Relaxed structures from a DFT study of these cases:
- a 2-atom Ag cluster on α-cristobalite SiO2(101) with 2.4 OSiMe3 and 2.4 OH per nm²
- a single Ag adatom on α-cristobalite SiO2(101) with 2.4 OSiMe3 and 2.4 OH per nm²
- a 3-atom Ag cluster on α-cristobalite SiO2(101) with 2.4 OSiMe3 and 2.4 OH per nm²
- a 4-atom Ag cluster on α-cristobalite SiO2(101) with 2.4 OSiMe3 and 2.4 OH per nm²
- a 5-atom Ag cluster on α-cristobalite SiO2(101) with 2.4 OSiMe3 and 2.4 OH per nm²
- a 6-atom Ag cluster on α-cristobalite SiO2(101) with 2.4 OSiMe3 and 2.4 OH per nm²

They can include metastable forms and reference structures, such as a clean host or a free molecule. Learned potentials proposed many of the starting structures, and made any amorphous part.

A slab (Ag3C12H48O64Si36, net moment 1 μB), relaxed in r2SCAN+rVV10 with the first 40 atoms held:
163
Lattice="12.8567 0 0 -2.0524 12.6918 0 0 0 30.6" pbc="T T F"
H 7.08 2.814 2
H 3.353 5.987 2
H -0.375 9.16 2
H 8.755 12.333 2
H 1.73 0.184 2.474
H 10.859 3.357 2.474
H 7.132 6.53 2.474
H 3.405 9.703 2.474
O 5.86 1.102 3.332
O 2.133 4.275 3.332
O 11.262 7.448 3.332
O 7.535 10.621 3.332
Si 6.589 2.542 3.355
Si 2.862 5.715 3.355
Si -0.866 8.888 3.355
Si 8.264 12.061 3.355
Si 2.254 0.294 3.843
O 9.266 0.518 3.774
Si 11.383 3.467 3.843
O 5.539 3.691 3.774
Si 7.656 6.64 3.843
O 1.812 6.864 3.774
Si 3.929 9.813 3.843
O 10.942 10.037 3.774
O 0 2.816 3.898
O 9.129 5.989 3.898
O 5.402 9.162 3.898
O 1.675 12.335 3.898
Si 5.232 0.017 4.345
O 2.383 1.84 4.29
Si 1.505 3.19 4.345
O 11.512 5.013 4.29
Si 10.634 6.363 4.345
O 7.785 8.186 4.29
Si 6.907 9.536 4.345
O 4.058 11.358 4.29
O 7.806 2.577 4.414
O 4.078 5.75 4.414
O 0.351 8.923 4.414
O 9.48 12.096 4.414
Si 9.103 1.724 4.833
Si 5.375 4.89 4.848
Si 1.65 8.066 4.845
O 10.412 2.669 4.867
O 6.682 5.841 4.867
O 2.956 9.018 4.867
Si 10.776 11.237 4.852
O -0.771 12.186 4.867
O 5.29 0.651 5.827
O 1.556 3.805 5.843
O 10.685 6.979 5.84
O 6.919 10.146 5.853
O 8.855 1.136 6.306
O 5.157 4.291 6.331
O 1.448 7.486 6.336
O 10.564 10.653 6.344
O 0.421 1.905 7.231
O 9.51 5.092 7.213
O 5.829 8.235 7.247
O 2.066 11.435 7.183
Si 4.801 0.212 7.295
Si 1.082 3.377 7.326
Si 10.197 6.555 7.32
Si 6.464 9.722 7.351
O 11.041 0.581 7.664
O 3.684 1.249 7.822
Si 9.552 1.187 7.755
O 7.309 3.739 7.776
Si 5.807 4.329 7.811
O 3.586 6.94 7.816
Si 2.09 7.533 7.817
O -0.16 10.137 7.814
Si -1.673 10.708 7.837
O -0.02 4.424 7.869
O 9.108 7.618 7.852
O 5.366 10.76 7.936
Si 1.353 10.452 8.246
O 6.031 0.232 8.33
Si 12.504 0.922 8.263
O 9.653 2.701 8.327
Si 8.812 4.081 8.27
Si 5.093 7.259 8.31
O 2.319 3.41 8.365
O 5.886 5.844 8.376
O 11.44 6.567 8.351
O 2.148 9.059 8.378
O 7.719 9.765 8.367
O -1.593 12.224 8.399
O 8.655 0.287 8.731
Si 3.573 2.504 8.839
O 4.908 3.416 8.793
O 1.181 6.632 8.789
O 10.299 9.79 8.82
Si -0.143 5.705 8.853
Si 8.967 8.87 8.873
Si 5.262 12.086 8.857
O 12.428 1.574 9.743
O 5.183 8.029 9.722
O 1.458 11.133 9.743
H 12.065 2.459 9.844
O 8.855 4.702 9.768
H 1.174 12.045 9.887
H 8.316 5.478 9.954
O 3.348 1.894 10.311
H 7.479 2.283 10.394
O -0.321 5.188 10.364
O 8.755 8.314 10.358
O 5.088 11.802 10.435
H 4.552 7.906 10.46
H 0.092 8.124 10.839
H 11.18 8.024 10.879
H 5.893 1.799 10.983
H 6.573 6.275 11.039
H 7.95 12.205 11.104
C 6.95 1.843 11.243
H 6.158 9.71 11.226
H 9.838 1.252 11.274
H 3.427 4.824 11.253
Ag 2.687 9.972 11.337
C -0.768 7.794 11.434
H 0.727 3.175 11.585
Si 7.648 0.161 11.651
C 9.517 0.295 11.691
H 4.938 4.068 11.766
Si -0.545 5.985 11.819
Si 8.011 8.153 11.834
Si 3.083 2.444 11.87
C 7.186 6.479 11.921
H 0.839 1.457 11.955
C 3.868 4.133 11.978
H 10.006 5.107 12.001
H 7.07 2.531 12.085
H 7.89 5.658 12.069
C 6.792 9.517 12.089
C 1.255 2.438 12.19
H 1.85 6.181 12.343
H -0.759 8.393 12.348
H 7.319 10.435 12.352
C 10.902 5.077 12.621
H 9.9 0.233 12.714
H 11.194 4.026 12.717
Ag 3.549 7.931 12.683
H 3.593 0.212 12.826
H 6.503 6.469 12.777
C 0.964 5.855 12.898
H 6.135 9.261 12.927
C 3.873 1.248 13.049
H 4.959 1.31 13.046
H 3.743 4.574 12.97
H 9.818 9.257 13.106
H 1.054 2.644 13.245
H 9.995 7.505 13.219
C 9.271 8.316 13.192
H 3.885 11.908 13.198
H 1.149 4.859 13.292
C 4.934 12.207 13.264
H 10.661 5.442 13.621
H 5.497 11.341 13.61
H 0.842 6.544 13.741
Ag 1.883 9.751 13.866
H 7.061 0.291 14.032
H 3.532 1.455 14.067
H 8.745 8.327 14.151

A slab (Ag3C12H48O64Si36, net moment 1 μB), relaxed in r2SCAN+rVV10 with the first 40 atoms held:
163
Lattice="12.8567 0 0 -2.0524 12.6918 0 0 0 30.6" pbc="T T F"
H 7.08 2.814 2
H 3.353 5.987 2
H -0.375 9.16 2
H 8.755 12.333 2
H 1.73 0.184 2.474
H 10.859 3.357 2.474
H 7.132 6.53 2.474
H 3.405 9.703 2.474
O 5.86 1.102 3.332
O 2.133 4.275 3.332
O 11.262 7.448 3.332
O 7.535 10.621 3.332
Si 6.589 2.542 3.355
Si 2.862 5.715 3.355
Si -0.866 8.888 3.355
Si 8.264 12.061 3.355
Si 2.254 0.294 3.843
O 9.266 0.518 3.774
Si 11.383 3.467 3.843
O 5.539 3.691 3.774
Si 7.656 6.64 3.843
O 1.812 6.864 3.774
Si 3.929 9.813 3.843
O 10.942 10.037 3.774
O 0 2.816 3.898
O 9.129 5.989 3.898
O 5.402 9.162 3.898
O 1.675 12.335 3.898
Si 5.232 0.017 4.345
O 2.383 1.84 4.29
Si 1.505 3.19 4.345
O 11.512 5.013 4.29
Si 10.634 6.363 4.345
O 7.785 8.186 4.29
Si 6.907 9.536 4.345
O 4.058 11.358 4.29
O 7.806 2.577 4.414
O 4.078 5.75 4.414
O 0.351 8.923 4.414
O 9.48 12.096 4.414
Si 9.101 1.723 4.83
Si 1.647 8.066 4.842
O 10.412 2.668 4.869
Si 5.377 4.891 4.851
O 6.682 5.845 4.867
O 2.956 9.014 4.868
Si 10.779 11.233 4.854
O -0.776 12.194 4.868
O 5.261 0.622 5.843
O 1.565 3.834 5.83
O 10.681 6.995 5.835
O 6.935 10.148 5.851
O 8.847 1.128 6.301
O 5.192 4.297 6.342
O 1.416 7.471 6.322
O 10.597 10.629 6.342
O 0.456 1.938 7.215
O 9.544 5.103 7.215
Si 4.812 0.231 7.347
Si 1.113 3.416 7.32
Si 10.21 6.575 7.321
O 5.786 8.277 7.257
Si 6.467 9.742 7.346
O 2.089 11.452 7.317
O 11.07 0.594 7.604
Si 9.575 1.188 7.732
O 3.587 6.902 7.709
O 7.345 3.771 7.815
Si 5.841 4.359 7.823
Si 2.105 7.535 7.779
Si -1.636 10.69 7.837
O 3.727 1.308 7.862
O -0.01 4.441 7.87
O 9.112 7.621 7.869
O -0.132 10.109 7.865
O 5.378 10.789 7.924
Si 12.531 0.923 8.191
O 6.097 0.298 8.323
O 9.704 2.702 8.288
O 2.349 3.462 8.349
Si 8.863 4.084 8.275
O 11.465 6.604 8.338
Si 5.059 7.253 8.279
O 2.223 9.049 8.33
O -1.57 12.235 8.339
O 5.918 5.886 8.365
O 7.709 9.757 8.379
Si 1.378 10.437 8.364
O 8.715 0.289 8.74
O 4.936 3.475 8.819
Si -0.124 5.735 8.836
O 1.205 6.652 8.784
O 10.299 9.799 8.816
Si 3.598 2.564 8.87
Si 8.968 8.878 8.885
Si 5.297 12.117 8.852
O 12.441 1.576 9.699
H 12.046 2.448 9.817
O 8.985 4.668 9.781
O 5.013 7.854 9.787
H 4.583 8.704 9.929
O 1.455 11.034 9.862
H 8.406 5.388 10.05
H 0.648 11.345 10.316
O 3.342 2.055 10.366
O -0.31 5.242 10.359
O 8.76 8.338 10.38
O 5.143 11.749 10.407
H 7.618 2.218 10.61
H -0.141 8.312 10.809
H 6.663 6.085 10.884
H 5.962 1.746 10.997
H 10.992 7.881 11.016
H 9.889 0.687 11.158
H 6.368 9.842 11.152
Ag 0.269 0.075 11.362
C 6.989 1.741 11.367
H 3.878 4.941 11.36
H 0.894 3.458 11.508
C -0.873 7.821 11.462
Si 7.587 0.011 11.73
H 2.071 6.758 11.652
H 5.26 3.953 11.821
Si -0.283 6.08 11.797
C 7.24 6.308 11.785
Si 7.95 8.033 11.801
Si 3.204 2.608 11.927
Ag -1.174 10.346 11.853
C 9.439 0.093 11.958
H 7.984 5.527 11.956
H 7.878 11.811 11.962
C 4.216 4.168 12.055
C 6.602 9.281 12.055
H 7.034 2.365 12.264
C 1.401 2.896 12.292
H 0.889 1.93 12.423
C 1.444 6.325 12.437
H 5.683 8.797 12.393
H 10.45 5.082 12.517
H -0.878 8.298 12.46
H 6.529 6.239 12.614
H 3.366 0.33 12.829
H 1.931 5.425 12.798
H 6.908 9.993 12.822
H 9.682 0.579 12.908
C 11.451 5.153 12.947
H 3.618 11.755 12.946
H 4.88 1.206 13.113
C 3.796 1.3 13.096
H 11.815 4.135 13.103
H 4.178 4.589 13.064
H 1.276 3.42 13.242
H 9.897 7.397 13.242
C 9.123 8.163 13.237
C 4.662 11.954 13.19
H 1.415 7.044 13.261
H 9.602 9.148 13.286
H 5.118 11.012 13.492
H 11.374 5.633 13.926
Ag 10.701 11.874 13.88
H 3.462 1.533 14.11
H 4.684 12.626 14.052
H 8.541 8.048 14.157

A slab (Ag3C12H48O64Si36, net moment 1 μB), relaxed in r2SCAN+rVV10 with the first 40 atoms held:
163
Lattice="12.8567 0 0 -2.0524 12.6918 0 0 0 30.6" pbc="T T F"
H 7.08 2.814 2
H 3.353 5.987 2
H -0.375 9.16 2
H 8.755 12.333 2
H 1.73 0.184 2.474
H 10.859 3.357 2.474
H 7.132 6.53 2.474
H 3.405 9.703 2.474
O 5.86 1.102 3.332
O 2.133 4.275 3.332
O 11.262 7.448 3.332
O 7.535 10.621 3.332
Si 6.589 2.542 3.355
Si 2.862 5.715 3.355
Si -0.866 8.888 3.355
Si 8.264 12.061 3.355
Si 2.254 0.294 3.843
O 9.266 0.518 3.774
Si 11.383 3.467 3.843
O 5.539 3.691 3.774
Si 7.656 6.64 3.843
O 1.812 6.864 3.774
Si 3.929 9.813 3.843
O 10.942 10.037 3.774
O 0 2.816 3.898
O 9.129 5.989 3.898
O 5.402 9.162 3.898
O 1.675 12.335 3.898
Si 5.232 0.017 4.345
O 2.383 1.84 4.29
Si 1.505 3.19 4.345
O 11.512 5.013 4.29
Si 10.634 6.363 4.345
O 7.785 8.186 4.29
Si 6.907 9.536 4.345
O 4.058 11.358 4.29
O 7.806 2.577 4.414
O 4.078 5.75 4.414
O 0.351 8.923 4.414
O 9.48 12.096 4.414
Si 9.105 1.718 4.846
Si 5.375 4.893 4.849
Si 1.647 8.071 4.834
O 10.408 2.674 4.869
O 6.684 5.84 4.867
O 2.959 9.014 4.866
Si 10.776 11.235 4.853
O -0.773 12.186 4.866
O 5.285 0.627 5.844
O 1.504 3.809 5.849
O 10.69 6.989 5.832
O 6.984 10.158 5.832
O 8.904 1.126 6.334
O 5.159 4.316 6.342
O 1.391 7.502 6.314
O 10.559 10.637 6.338
O 9.527 5.117 7.239
O 5.832 8.251 7.203
O 2.014 11.446 7.208
Si 4.778 0.204 7.318
O 0.393 1.923 7.255
Si 10.209 6.589 7.315
Si 6.478 9.73 7.3
Si 1.049 3.399 7.351
O 3.58 6.965 7.652
O 11.03 0.586 7.845
Si 9.53 1.17 7.823
O 3.695 1.277 7.844
O 7.295 3.818 7.805
Si 5.78 4.38 7.831
Si 2.089 7.563 7.762
O 9.102 7.645 7.823
O -0.172 10.08 7.813
Si -1.664 10.696 7.827
O 5.353 10.782 7.778
O -0.032 4.447 7.95
Si 5.045 7.292 8.247
Si 12.539 0.932 8.325
O 2.322 3.438 8.345
Si 8.807 4.101 8.262
O 11.442 6.614 8.35
Si 1.329 10.45 8.291
O 6.005 0.199 8.37
O 9.587 2.699 8.371
O 5.841 5.894 8.405
O 2.176 9.073 8.352
O 7.686 9.78 8.367
O -1.561 12.219 8.357
O 1.212 6.653 8.746
O 8.601 0.273 8.785
Si 3.565 2.538 8.85
O 4.905 3.448 8.807
O 10.27 9.82 8.824
Si 5.238 12.015 8.819
Si -0.134 5.77 8.878
Si 8.947 8.89 8.852
O -0.221 1.705 9.733
O 4.965 7.966 9.716
O 8.898 4.717 9.787
H 4.649 8.871 9.808
O 1.378 11.107 9.776
H 1.002 11.986 9.895
H 8.638 5.63 9.961
O 3.341 1.978 10.339
O 8.691 8.278 10.309
O 5.079 11.39 10.293
H 0.049 8.61 10.391
H 12.042 1.525 10.488
O -0.306 5.483 10.457
H 5.782 1.398 10.973
H 7.54 1.605 11.039
H 2.502 6.914 10.998
H 11.3 8.224 10.992
H 1.014 3.714 11.339
C -0.498 8.217 11.251
Ag 9.981 3.428 11.394
H 4.224 4.767 11.368
C 6.674 1.185 11.564
Si 0.134 6.525 11.705
H 6.127 9.266 11.749
Si 4.911 12.057 11.816
Si 3.17 2.575 11.89
C 1.978 6.646 11.916
H 6.024 7.52 11.915
Si 8.38 8.25 11.939
H 5.415 3.613 11.958
C 1.411 3.101 12.147
C 4.393 3.97 12.096
H 9.879 6.267 12.083
H -0.339 8.919 12.074
H 2.617 11.157 12.05
H 7.348 12.122 12.146
H 0.771 2.215 12.215
H 8.174 5.804 12.235
H 9.174 10.573 12.23
H 2.408 5.724 12.303
C 6.559 8.406 12.259
H 6.605 1.716 12.517
C 8.917 6.559 12.511
H 3.841 10.033 12.645
C 3.546 11.087 12.619
Ag 10.978 1.395 12.663
H 2.18 7.433 12.651
H 2.892 0.311 12.821
H 10.403 9.433 12.77
C 9.331 9.627 12.756
C 6.491 11.884 12.786
H 4.532 0.881 13.137
C 3.49 1.187 13.084
H 1.304 3.649 13.087
H 4.323 4.411 13.094
H 11.709 4.929 13.135
H 6.646 10.898 13.218
C -0.605 5.867 13.291
H 6.381 8.517 13.333
H 9.018 6.503 13.597
H 3.354 11.402 13.646
H 6.483 12.617 13.6
H 11.559 6.576 13.747
H 8.998 9.766 13.787
Ag 9.238 3.061 13.934
H 0.185 5.666 14.019
H 3.181 1.499 14.086

A slab (Ag3C12H48O64Si36, net moment 1 μB), relaxed in r2SCAN+rVV10 with the first 40 atoms held:
163
Lattice="12.8567 0 0 -2.0524 12.6918 0 0 0 30.6" pbc="T T F"
H 7.08 2.814 2
H 3.353 5.987 2
H -0.375 9.16 2
H 8.755 12.333 2
H 1.73 0.184 2.474
H 10.859 3.357 2.474
H 7.132 6.53 2.474
H 3.405 9.703 2.474
O 5.86 1.102 3.332
O 2.133 4.275 3.332
O 11.262 7.448 3.332
O 7.535 10.621 3.332
Si 6.589 2.542 3.355
Si 2.862 5.715 3.355
Si -0.866 8.888 3.355
Si 8.264 12.061 3.355
Si 2.254 0.294 3.843
O 9.266 0.518 3.774
Si 11.383 3.467 3.843
O 5.539 3.691 3.774
Si 7.656 6.64 3.843
O 1.812 6.864 3.774
Si 3.929 9.813 3.843
O 10.942 10.037 3.774
O 0 2.816 3.898
O 9.129 5.989 3.898
O 5.402 9.162 3.898
O 1.675 12.335 3.898
Si 5.232 0.017 4.345
O 2.383 1.84 4.29
Si 1.505 3.19 4.345
O 11.512 5.013 4.29
Si 10.634 6.363 4.345
O 7.785 8.186 4.29
Si 6.907 9.536 4.345
O 4.058 11.358 4.29
O 7.806 2.577 4.414
O 4.078 5.75 4.414
O 0.351 8.923 4.414
O 9.48 12.096 4.414
Si 9.103 1.723 4.834
Si 5.377 4.892 4.847
Si 1.649 8.068 4.839
O 10.412 2.669 4.868
O 6.682 5.845 4.866
O 2.957 9.015 4.866
Si 10.78 11.234 4.855
O -0.776 12.195 4.867
O 5.26 0.634 5.838
O 1.529 3.811 5.845
O 10.67 7.001 5.83
O 6.934 10.161 5.841
O 8.879 1.125 6.31
O 5.182 4.295 6.332
O 1.426 7.469 6.316
O 10.617 10.634 6.349
O 9.626 5.064 7.23
O 5.884 8.226 7.248
Si 4.84 0.193 7.337
O 0.518 1.889 7.29
Si 10.259 6.55 7.325
Si 6.508 9.713 7.334
O 2.147 11.401 7.254
Si 1.148 3.382 7.354
O 11.102 0.601 7.64
O 3.647 6.914 7.643
O 7.387 3.77 7.716
Si 9.593 1.166 7.751
Si 5.874 4.326 7.792
Si 2.151 7.508 7.756
Si -1.603 10.651 7.839
O 3.747 1.229 7.913
O 9.154 7.561 7.925
O -0.092 10.091 7.854
O 5.398 10.718 7.943
O 0.026 4.362 7.984
Si 12.567 0.877 8.241
O 6.142 0.255 8.289
O 9.687 2.669 8.342
O 2.434 3.442 8.319
Si 8.878 4.068 8.265
O 11.557 6.594 8.279
Si 5.109 7.223 8.257
O 2.231 9.011 8.346
O 7.782 9.765 8.318
Si 1.426 10.421 8.327
O 5.932 5.838 8.378
O -1.56 12.174 8.407
O 8.751 0.221 8.734
O 5.022 3.391 8.783
O 1.301 6.574 8.751
O 10.345 9.752 8.821
Si 5.322 12.064 8.844
Si 3.656 2.527 8.871
Si -0.068 5.724 8.859
Si 8.994 8.86 8.885
O 1.549 11.181 9.74
O 12.502 1.445 9.784
O 8.906 4.668 9.769
O 5.035 7.832 9.759
H 4.646 8.704 9.881
H 12.142 2.317 9.979
H 8.408 5.469 9.958
H -0.199 8.443 10.309
O 3.397 2.099 10.395
O -0.285 5.378 10.415
O 8.691 8.377 10.376
O 5.136 11.697 10.395
H 0.978 11.028 10.514
H 7.715 2.112 10.583
H 11.016 8.063 10.821
H 6.011 1.782 10.907
H 3.898 5.124 11.008
C -0.803 8.08 11.146
H 9.875 0.25 11.315
C 7.017 1.707 11.322
H 0.973 3.689 11.441
H 6.899 6.05 11.4
H 2.205 6.995 11.417
H 6.346 9.88 11.364
Ag -1.472 12.677 11.353
H 5.312 4.196 11.509
Si -0.181 6.428 11.719
Si 5.415 12.64 11.748
C 4.278 4.436 11.767
Si 3.287 2.861 11.873
Si 8.07 8.163 11.901
H -0.72 8.829 11.942
H 8.513 5.685 12.058
C 7.66 6.361 12.123
H 5.636 8.466 12.135
C 6.5 9.131 12.141
H 7.076 2.355 12.2
C 1.486 3.143 12.233
C 7.232 12.616 12.176
C 1.582 6.685 12.259
H 0.98 2.18 12.383
H 7.604 11.638 12.484
H 4.288 4.97 12.721
H 2.04 5.81 12.716
H 3.299 11.898 12.749
H 10.609 5.562 12.757
Ag -0.005 11.104 12.812
H 9.679 9.745 12.927
H 9.491 0.623 12.992
H 1.601 7.496 12.994
H 3.49 0.763 13.144
C 11.65 5.664 13.066
H 7.214 6.224 13.113
C 9.334 8.728 13.143
H 6.526 9.646 13.103
C 4.341 11.911 13.077
H 5.028 1.641 13.179
C 3.947 1.757 13.21
H 1.364 3.698 13.167
H 10.211 8.083 13.181
H 12.021 4.665 13.308
H 4.636 10.881 13.283
Ag 10.625 12.297 13.866
H 11.676 6.261 13.981
H 4.396 12.473 14.012
H 8.882 8.739 14.139
H 3.678 2.174 14.184

A slab (Ag3C12H48O64Si36, net moment 1 μB), relaxed in r2SCAN+rVV10 with the first 40 atoms held:
163
Lattice="12.8567 0 0 -2.0524 12.6918 0 0 0 30.6" pbc="T T F"
H 7.08 2.814 2
H 3.353 5.987 2
H -0.375 9.16 2
H 8.755 12.333 2
H 1.73 0.184 2.474
H 10.859 3.357 2.474
H 7.132 6.53 2.474
H 3.405 9.703 2.474
O 5.86 1.102 3.332
O 2.133 4.275 3.332
O 11.262 7.448 3.332
O 7.535 10.621 3.332
Si 6.589 2.542 3.355
Si 2.862 5.715 3.355
Si -0.866 8.888 3.355
Si 8.264 12.061 3.355
Si 2.254 0.294 3.843
O 9.266 0.518 3.774
Si 11.383 3.467 3.843
O 5.539 3.691 3.774
Si 7.656 6.64 3.843
O 1.812 6.864 3.774
Si 3.929 9.813 3.843
O 10.942 10.037 3.774
O 0 2.816 3.898
O 9.129 5.989 3.898
O 5.402 9.162 3.898
O 1.675 12.335 3.898
Si 5.232 0.017 4.345
O 2.383 1.84 4.29
Si 1.505 3.19 4.345
O 11.512 5.013 4.29
Si 10.634 6.363 4.345
O 7.785 8.186 4.29
Si 6.907 9.536 4.345
O 4.058 11.358 4.29
O 7.806 2.577 4.414
O 4.078 5.75 4.414
O 0.351 8.923 4.414
O 9.48 12.096 4.414
Si 9.102 1.724 4.831
Si 5.377 4.892 4.847
Si 1.647 8.066 4.842
O 10.412 2.668 4.867
O 6.682 5.846 4.865
O 2.957 9.012 4.867
Si 10.781 11.235 4.854
O -0.775 12.193 4.866
O 5.252 0.633 5.836
O 1.569 3.821 5.834
O 10.674 6.986 5.84
O 6.921 10.15 5.85
O 8.855 1.133 6.304
O 5.188 4.3 6.336
O 1.407 7.475 6.321
O 10.618 10.634 6.347
O 0.483 1.89 7.204
O 9.56 5.063 7.205
O 5.799 8.247 7.243
Si 4.818 0.207 7.335
Si 1.122 3.373 7.316
Si 10.219 6.536 7.324
Si 6.462 9.719 7.341
O 2.124 11.414 7.27
O 11.079 0.597 7.609
Si 9.579 1.17 7.738
O 3.583 6.898 7.693
O 7.343 3.77 7.803
Si 5.835 4.345 7.816
Si 2.094 7.515 7.78
Si -1.621 10.685 7.844
O 3.725 1.256 7.886
O -0.011 4.387 7.867
O 9.114 7.563 7.903
O -0.115 10.116 7.901
O 5.373 10.742 7.956
Si 12.54 0.912 8.209
O 6.118 0.281 8.287
O 9.68 2.677 8.325
O 2.355 3.424 8.348
Si 8.858 4.068 8.274
O 11.477 6.555 8.335
Si 5.052 7.24 8.269
O 7.724 9.734 8.347
O 5.899 5.867 8.38
O 2.196 9.018 8.362
Si 1.409 10.442 8.357
O -1.589 12.211 8.387
O 8.731 0.239 8.725
O 4.942 3.438 8.795
Si -0.113 5.68 8.832
O 1.214 6.598 8.772
O 10.318 9.748 8.795
Si 5.297 12.096 8.848
Si 3.604 2.528 8.873
Si 8.968 8.854 8.87
O 12.452 1.61 9.692
H 12.047 2.483 9.764
O 8.964 4.686 9.771
O 5.002 7.865 9.768
O 1.566 11.196 9.765
H 4.528 8.693 9.895
H 8.373 5.407 10.004
O -0.293 5.171 10.35
O 3.367 2.063 10.388
H 7.467 2.19 10.376
O 8.751 8.374 10.392
O 5.118 11.778 10.41
H 1.018 11.068 10.56
H -0.287 8.189 10.677
H 6.62 6.147 10.807
H 5.84 1.803 10.933
H 10.87 7.717 10.912
H 3.514 5.084 11.019
H 6.309 9.857 11.113
C 6.89 1.809 11.223
H 9.765 0.984 11.269
C -0.997 7.724 11.368
Ag 12.837 0.053 11.515
H 0.768 3.262 11.522
H 5.034 4.317 11.486
Ag 10.701 10.187 11.554
Si 7.499 0.11 11.695
C 7.157 6.357 11.733
C 3.987 4.449 11.773
Si -0.42 6.004 11.788
Si 7.893 8.067 11.791
H 7.832 12.004 11.802
Si 3.196 2.767 11.884
H 7.89 5.571 11.93
C 9.345 0.248 11.961
H 7.02 2.521 12.043
H 1.922 6.743 11.962
C 6.594 9.362 12.04
C 1.376 2.777 12.284
H 10.266 4.966 12.31
H -0.994 8.315 12.294
H 1.068 1.72 12.371
H 6.411 6.291 12.53
H 5.691 8.926 12.473
C 1.215 6.248 12.632
H 3.966 4.985 12.724
H 6.961 10.129 12.724
Ag -0.029 11.366 12.71
C 11.232 5.033 12.816
H 3.524 11.873 12.928
H 9.566 0.585 12.978
H 11.599 4.014 12.956
H 1.676 5.335 12.999
H 3.701 0.683 13.088
C 4.001 1.734 13.196
H 5.088 1.778 13.189
H 9.811 7.342 13.232
C 4.569 12.085 13.165
H 1.169 3.233 13.255
C 9.044 8.115 13.256
H 9.534 9.089 13.391
H 1.059 6.915 13.485
H 5.033 11.15 13.482
H 11.081 5.468 13.806
H 6.641 0.079 14.015
H 3.656 2.07 14.18
H 8.436 7.948 14.152

A slab (Ag3C12H48O64Si36, net moment 1 μB), relaxed in r2SCAN+rVV10 with the first 40 atoms held:
163
Lattice="12.8567 0 0 -2.0524 12.6918 0 0 0 30.6" pbc="T T F"
H 7.08 2.814 2
H 3.353 5.987 2
H -0.375 9.16 2
H 8.755 12.333 2
H 1.73 0.184 2.474
H 10.859 3.357 2.474
H 7.132 6.53 2.474
H 3.405 9.703 2.474
O 5.86 1.102 3.332
O 2.133 4.275 3.332
O 11.262 7.448 3.332
O 7.535 10.621 3.332
Si 6.589 2.542 3.355
Si 2.862 5.715 3.355
Si -0.866 8.888 3.355
Si 8.264 12.061 3.355
Si 2.254 0.294 3.843
O 9.266 0.518 3.774
Si 11.383 3.467 3.843
O 5.539 3.691 3.774
Si 7.656 6.64 3.843
O 1.812 6.864 3.774
Si 3.929 9.813 3.843
O 10.942 10.037 3.774
O 0 2.816 3.898
O 9.129 5.989 3.898
O 5.402 9.162 3.898
O 1.675 12.335 3.898
Si 5.232 0.017 4.345
O 2.383 1.84 4.29
Si 1.505 3.19 4.345
O 11.512 5.013 4.29
Si 10.634 6.363 4.345
O 7.785 8.186 4.29
Si 6.907 9.536 4.345
O 4.058 11.358 4.29
O 7.806 2.577 4.414
O 4.078 5.75 4.414
O 0.351 8.923 4.414
O 9.48 12.096 4.414
Si 9.102 1.721 4.842
Si 1.647 8.071 4.831
Si 10.779 11.238 4.847
O 10.412 2.666 4.867
Si 5.379 4.889 4.854
O 6.68 5.847 4.866
O 2.957 9.015 4.866
O -0.772 12.191 4.865
O 5.272 0.639 5.841
O 10.652 6.979 5.836
O 6.974 10.166 5.834
O 1.518 3.803 5.851
O 8.863 1.131 6.323
O 5.214 4.286 6.346
O 1.403 7.479 6.304
O 10.587 10.647 6.336
O 0.409 1.893 7.245
O 5.891 8.231 7.199
O 2.111 11.406 7.205
Si 4.821 0.187 7.324
Si 1.065 3.368 7.341
O 9.583 5.059 7.264
Si 10.222 6.546 7.335
Si 6.53 9.714 7.316
O 3.628 6.947 7.611
O 11.042 0.556 7.691
Si 2.126 7.515 7.74
Si 9.551 1.167 7.781
Si 5.836 4.337 7.841
O -0.11 10.116 7.793
Si -1.619 10.686 7.814
O 3.717 1.212 7.909
O 7.342 3.768 7.894
O 9.127 7.591 7.891
O 5.396 10.724 7.87
O -0.027 4.386 7.96
Si 5.09 7.257 8.207
O 6.082 0.204 8.332
Si 12.511 0.891 8.271
O 2.33 3.387 8.344
O 11.524 6.619 8.283
O 2.222 9.021 8.33
O 7.763 9.762 8.348
Si 1.402 10.413 8.273
O 9.648 2.668 8.372
Si 8.864 4.093 8.355
O 5.868 5.863 8.385
O -1.558 12.206 8.386
O 1.28 6.578 8.722
O 8.676 0.243 8.77
O 4.921 3.4 8.795
Si -0.102 5.744 8.848
O 10.35 9.772 8.791
Si 5.294 12.02 8.832
Si 3.571 2.506 8.871
Si 9.011 8.865 8.876
O 5.014 7.954 9.69
O 12.46 1.518 9.769
O 9.014 4.859 9.757
H 4.609 8.827 9.769
O 1.499 11.034 9.769
H 11.981 2.343 9.895
H 0.911 11.76 9.995
O 3.351 2.033 10.394
O -0.282 5.432 10.411
O 8.775 8.405 10.393
H 0.032 8.532 10.351
O 5.113 11.514 10.351
H 7.162 1.842 10.65
H 8.476 4.721 10.558
H -0.841 12.51 10.837
H 5.466 1.368 10.907
H 11.269 8.158 10.938
H 8.916 11.435 10.995
H 0.878 3.486 11.122
C -0.533 8.161 11.21
H 2.331 7.406 11.334
C 6.461 1.381 11.352
H 10.443 10.679 11.449
Ag 5.33 3.854 11.541
Ag 5.5 6.407 11.499
H 6.182 9.6 11.529
H 2.46 5.675 11.614
Si 0.075 6.462 11.684
C 9.4 10.808 11.748
C 1.767 0.025 11.754
Si 2.504 1.734 11.801
Si 4.995 12.359 11.783
H 9.388 0.413 11.927
C 1.928 6.578 11.924
Si 8.616 9.124 11.883
H 0.452 11.93 11.931
H -0.385 8.878 12.023
C 1.212 3.034 12.054
H 6.472 1.98 12.274
C 6.799 9.139 12.3
H 2.828 11.326 12.333
H 6.49 8.085 12.426
H 0.334 2.612 12.55
H -1.014 12.645 12.566
C 6.635 12.619 12.611
H 1.606 3.831 12.686
Ag 7.469 4.97 12.741
H 9.388 11.352 12.694
C 3.799 11.396 12.829
H 11.013 5.566 12.946
H 2.182 6.762 12.972
H 4.166 10.377 12.974
H 7.102 11.715 12.992
H 9.12 7.065 13.139
H 4.433 1.017 13.235
C -0.793 5.767 13.17
C 9.433 8.115 13.207
H 10.519 8.148 13.181
C 3.666 1.791 13.258
H 6.599 9.622 13.258
H 4.157 2.765 13.379
H 8.536 0.611 13.453
H -0.339 4.829 13.49
H 3.657 11.84 13.817
H -0.756 6.459 14.015
H 3.065 1.633 14.16
H 9.107 8.485 14.184
